crystal & symmetry & case & lab value & method & remark & result \\
\hline
Sr-doped monoclinic HfO$_{2}$ (P21/c) with Sr on 3.12% of cation sites and charge-compensating vacancies on 1.56% of O sites & - & Hf$_{31}$SrO$_{63}$ SQS supercell, one configuration, matched to the polar phase's (001) plane at -1% biaxial strain, own lowest-energy orientation & - & HSE06 on r²SCAN+rVV10 geometries & not checked against measurements & theoretical energy band gap (counting any defect levels) 5.5 eV \\
In-Gd co-doped wurtzite AlN with 4.17% In and 4.17% Gd on the cation sites & - & unstressed, disorder represented by a single Al$_{44}$In$_{2}$Gd$_{2}$N$_{48}$ quasirandom cell & - & PBEsol & the same calculation in HSE06 missed its lab check; 4f levels left out & theoretical energy band gap (counting any defect levels) 3.4 eV \\
CaTiO$_{3}$ perovskite & - & (111) film at 0% biaxial strain, space group Pmn21 & - & PBEsol & not checked against measurements & theoretical energy band gap 2.5 eV \\
zinc blende AlN with Be on 2.08% of the cation sites and O on 2.08% of the anion sites & - & stress-free, one quasi-random Al47BeN47O cell & - & HSE06 on r²SCAN+rVV10 geometries & this method missed its lab check & theoretical energy band gap (counting any defect levels) 4.5 eV \\
Ca-doped monoclinic Hf$_{0.5}$Zr$_{0.5}$O$_{2}$ (P21/c) with Ca on 3.12% of cation sites and charge-compensating vacancies on 1.56% of O sites & - & Zr$_{16}$Hf$_{15}$CaO$_{63}$ SQS supercell, one configuration, matched to the polar phase's (111) plane at +2% biaxial strain, own lowest-energy orientation & - & LDA & not checked against measurements & theoretical energy band gap (counting any defect levels) 3.5 eV \\
wurtzite Al0.67Sc0.33N with Ga on 8.33% of the cation sites & - & (0001) film at -1% biaxial strain, one quasi-random Al28Sc16Ga4N48 cell & - & HSE06 on r²SCAN+rVV10 geometries & this method missed its lab check & theoretical energy band gap (counting any defect levels) 4.8 eV \\
rock-salt MgO with 6 Be for Mg in 16 formula units & - & one quasi-random cell, stress-free, space group P1 & - & PBEsol & not checked against measurements; the rock-salt cell is probably only metastable; the rock-salt cell is far from its ideal form & theoretical energy band gap 4.0 eV \\
rocksalt-structured Al$_{0.75}$Sc$_{0.25}$N with substitutional In at a cation fraction of 4.17% & - & unstressed, disorder represented by a single Al$_{34}$Sc$_{12}$In$_{2}$N$_{48}$ quasirandom cell & - & r²SCAN & the same calculation in HSE06 missed its lab check & theoretical energy band gap (counting any defect levels) 2.3 eV \\
monoclinic P21/c ZrO$_{2}$ & - & film constrained in plane to the (011) net of the polar phase, biaxially strained by +1%, in its own energetically favored orientation & - & HSE06 on r²SCAN+rVV10 geometries & not checked against measurements & theoretical energy band gap 5.3 eV \\
SrZrO$_{3}$ perovskite & - & (001) film, +2% biaxial epitaxial strain, Pnma & - & PBEsol & not checked against measurements & theoretical energy band gap 3.6 eV \\
P42/nmc-phase ZrO$_{2}$ with 1.56% O-site vacancies left uncompensated & - & sharing the in-plane lattice of the polar phase's (111) film at -2% biaxial strain, in the orientation where its own energy is lowest, Zr$_{32}$O$_{63}$ computational cell & - & HSE06 on r²SCAN+rVV10 geometries & not checked against measurements & theoretical energy band gap (counting any defect levels) 2.2 eV \\
Ga-doped layered hexagonal Al$_{0.75}$Sc$_{0.25}$N (16.7% of cation sites, layers held flat) & - & unstressed, disorder represented by a single Al$_{28}$Sc$_{12}$Ga$_{8}$N$_{48}$ quasirandom cell & - & HSE06 on r²SCAN+rVV10 geometries & this method missed its lab check & theoretical energy band gap (counting any defect levels) 3.2 eV \\
Ca2SnO4 & Pbca & - & Ca2SnO4 (Pbam): band gap = 5.05 eV & r²SCAN+rVV10 & this method missed its lab check & theoretical energy band gap 3.8 eV \\
Al,Ta-codoped polar orthorhombic HfO$_{2}$ (Pca2₁) with 6.25% Al and 6.25% Ta on the cation sites & - & unstressed, disorder represented by a single Hf$_{28}$Al$_{2}$Ta$_{2}$O$_{64}$ quasirandom cell & - & r²SCAN+rVV10 & not checked against measurements & theoretical energy band gap (counting any defect levels) 4.3 eV \\
Mg-Ta co-doped wurtzite AlN with 25% Mg and 12.5% Ta on the cation sites & - & (0001) film, 0% biaxial strain, Al$_{30}$Mg$_{12}$Ta$_{6}$N$_{48}$ SQS cell, homogeneous polarization switching via the h-BN-like structure & - & HSE06 on r²SCAN+rVV10 geometries & - & theoretical energy band gap (at the transition state) 1.6 eV \\
AlN (wurtzite), Yb content 16.7% of cation sites & - & zero external stress, single Al$_{40}$Yb$_{8}$N$_{48}$ SQS cell, lowest-lying free (unconstrained) switching path found, 48-f.u. cell & - & HSE06 on r²SCAN+rVV10 geometries & 4f levels left out & theoretical energy band gap (at the transition state) 4.3 eV \\